First-principles data

With HSE06 on r²SCAN geometries, we obtain for a Zn atom (bonded to 4 O; 2.61 Å from the defect) at interstitial H (charge -1; as a hydroxyl; nearest metals Zn at 2.4 Å, Zn at 2.6 Å, In at 2.8 Å, In at 2.8 Å and In at 2.9 Å) in amorphous-phase InGaZnO4 (remark: such values missed their lab check; a learned potential made the glass; it may ionize in a larger cell; metals trap two of the electrons, and in HSE06 such forms are almost never as stable as charge +1) a quadrupole coupling C_Q of ⁶⁷Zn of 21.1 MHz.
Calculations on a Zn atom (bonded to 5 O; 3.89 Å from the defect) at interstitial H (charge -1; as H on metal; nearest metals Zn at 1.7 Å, Zn at 1.7 Å, Zn at 2.9 Å, Ga at 3.0 Å and Zn at 3.3 Å) in amorphous In-Ga-Zn oxide (In:Ga:Zn = 1:3:6) with r2SCAN (remark: such values missed their lab check; a learned potential made the glass; usually not the lowest form at this charge; includes a lasting rearrangement of the glass) yield a quadrupole coupling C_Q of ⁶⁷Zn of 8.0 MHz and a field-gradient asymmetry η of 0.66.